Computed values

trigonal GaAlNP (P3m1, #156), Sn_{Ga}, 1 in 9 by DFT-PBE (remark: doubtful: it includes the strain energy of another functional's geometry) → energy of substitution 1.98 eV
W2C (P-31m), F substituting for C (site 1 of 2), 1 in 9 by PET-MAD-S 1.6 (machine-learned potential) → energy of substitution 2.84 eV
α-tin monosulfide (Pnma, #62), P_{S}, under +2.4% of biaxial strain in the (100) plane, 1 in 16 by rVV10 → energy of substitution 1.95 eV
monoclinic Pb2Sn4Se3Te3 (P2/m, #10), Bi_{Pb} (next to 2 Se and 4 Te), 1 in 4 by PET-MAD-S 1.6 (machine-learned potential) → energy of substitution 0.79 eV
Hf2SSe3 (P3m1), Bi substituting for S, 1 in 4 by PBE+D3(BJ) → energy of substitution 3.36 eV
cubic Th4AsP3 (Im-3m, #229), Si_{As}, 1 in 4 by DFT-PBEsol → energy of substitution 1.57 eV
rock salt indium nitride, Pb_{In}, 1 in 16 by SevenNet-l3i5 (machine-learned potential) → energy of substitution 1.60 eV
Ti4CN3 (Pm-3m), O substituting for C, 1 in 4 by SevenNet-0 (machine-learned potential) → energy of substitution -3.18 eV
trigonal In4Se3S (P3m1, #156), Ga_{In} (site 2 of 4), 1 in 16 by PET-OMat-S+D3(BJ) (machine-learned potential) → energy of substitution -0.07 eV
AlIn (R-3m), Ga substituting for In, 1 in 16 by PW91 (remark: doubtful: it includes the strain energy of another functional's geometry) → energy of substitution -0.19 eV
Si7C (P-43m), As substituting for C, 1 in 4 by DFT-PBEsol (remark: doubtful: it includes the strain energy of another functional's geometry) → energy of substitution -1.53 eV
WSeS (P-1), Bi substituting for Se (site 1 of 2), 1 in 8 by DFT-r2SCAN (remark: doubtful: it includes the strain energy of another functional's geometry) → energy of substitution 2.50 eV
rhombohedral GeSiCSn (R3m, #160), Sb_{Ge} (3-fold site), 1 in 8 by DFT (LDA) → energy of substitution 0.94 eV
triclinic Sb4Se3Te3 (P-1, #2), Cl_{Se} (6-fold site), 1 in 9 by r2SCAN+rVV10 (remark: doubtful: it includes the strain energy of another functional's geometry) → energy of substitution -0.42 eV
cubic molybdenum(VI) oxide, Nb_{Mo}, 1 in 8 by optB88-vdW (remark: doubtful: it includes the strain energy of another functional's geometry) → energy of substitution -1.17 eV
trigonal WMoS2Te2 (P3m1, #156), Bi_{W}, 1 in 4 by TPSS (remark: doubtful: it includes the strain energy of another functional's geometry) → energy of substitution 3.70 eV